DFT results

| Crystal | Case | Method | Remark | Mean phonon energy Eph for capture of an electron by the 0 charge state [meV] |
|---|---|---|---|---|
| cadmoselite (CdSe) | arsenic atom occupying a selenium lattice site (As_Se) | r²SCAN+rVV10 with HSE06 band edges | unreliable, as a larger cell changes the relaxation energy greatly; this method missed its lab check on levels | 19 |